Formula, Space group, Method, Result
Sc3PTe2, I4/mmm, HSE, E_form -1.44 eV per atom
AsNa2Rb, No. 225, SevenNet-l3i5 (machine-learned potential), incompressibility 22 GPa
AuO2Pd, No. 12, PBEsol+DMFT, largest lasting magnetic moment of any d shell in the paramagnetic regime 0.136 μB; max. d-shell μ_inst 1.152 μB; quasiparticle mass renormalization 1.136
Ag2ZnZr, No. 119, r2SCAN-L, D(E) averaged from about 0.2 eV below to about 0.2 eV above EF 0.419 states/eV per atom; mean magnitude of the group velocity on the Fermi surface 4.555 10⁵ m/s
As2BaO11Ta2, No. 166, r²SCAN, E_form -2.44 eV per atom
CTeZr2, No. 194, HSE, D(E) averaged from about 0.2 eV below to about 0.2 eV above EF 0.181 states/eV per atom
InSSbSeTe, No. 6, optB88-vdW, V/N 32.1 A^3/atom
Ag3C6CoN6, No. 162, GGA-PBEsol, lowest zone-center optical phonon frequency (negative if imaginary) 20.86 1/cm; one-third of the trace of the high-frequency dielectric tensor 3.475; polarization-averaged long-wavelength refractive index 1.864; Δn (ne − no) 0.145